Simulation summary

r2SCAN meta-GGA gives the (11-20) surface of TaWN2 (P3m1) (9.1 Å film) a vacuum work function of 4.15 eV.